HfSnPtSe6, 2D sheet by r2SCAN+rVV10 → conduction band minimum below the vacuum level 4.8 eV
BaSr2CrF8(110) surface (space group P-1, triclinic), 7.1 Å thick by HISS → conduction band minimum below the vacuum level 1.3 eV
LaFeF6(001) surface (space group Fm-3m, cubic), 8.5 Å thick by EV93 → conduction band minimum below the vacuum level 5.4 eV
Cs4HgP2 (space group R-3m), (11-20) surface, 15.3 Å film by PBEsol → conduction band minimum below the vacuum level 1.8 eV